DFT results

Task: estimate the PET-OMat-S (machine-learned potential) result for PtNi6Al (P4/mmm) (remark: without LO-TO splitting).
Answer: top optical phonon 322 cm-1